Within DFT-r2SCAN, the (101) surface of MgNi2Pt9Zn4 in Pmmm (remark: on the MgNiPt5Zn side of (101), with the saddle 0.01 eV below the gas) is found to have an activation barrier Ea for dissociative adsorption of H₂O(g) calculated with the r2SCAN functional of 0.00 eV.
Within r2SCAN+rVV10, KNaSr3Ir8Si8 in I4mm is found to have a modulus of elasticity in shear of 46 GPa and a Young modulus of 115 GPa.